We ran SevenNet-l3i5+D3(BJ) (machine-learned potential) on AlGa₄Y₃N₈ in C222 and found that its highest Gamma-point phonon wavenumber of the calculated cell is 716.4 cm^-1.